At the hybrid DFT (HSE06) level, Zn3AuNi2 in P4/mmm, tetragonal shows a softest optical mode frequency at q = 0 (negative if unstable) of 51.32 cm^-1.

According to hybrid DFT (HSE06), PbSr3O4 in Amm2, orthorhombic has a cell volume per atom of 17.4 Å³/atom.

At the optB88-vdW level, SnGe in P-3m1 (at 1 GPa) shows a softest optical mode frequency at q = 0 (negative if unstable) of 33.88 cm^-1.

At the DFT (PBEsol) level, Ti6O in P-31m shows a DOS near E_F (about ±0.2 eV) of 0.753 states/eV per atom.